Computed values

crystal	symmetry	system	functional	remark	formation enthalpy [eV]
ordered Ba₀.₅Sr₀.₅HfO₃	Cmmm	neutral Srᵢ, 30-atom cell, from the pure elements	r²SCAN	doubtful	6.83
Sc2ZnSiO6	P21/c	neutral Si vacancy, 40-atom cell, from the pure elements	GGA-PBEsol	-	13.09